Computed values

[r2SCAN+rVV10] unsupported (-111) nanosheet comprising 6 cationic layers of m-Hf0.5Zr0.5O2 (P21/c), Hf and Zr in alternate planes, bare, doped with 1 Ce for Hf per 44 Å² cell, dopants in the middle layers (remark: not checked against measurements): mean effective coordination number of Ce = 6.7, mean bond length of Ce = 2.246 Å, mean Bader charge of Ce = 2.39 e, mean change in the bond vectors far from the dopants = 0.01 Å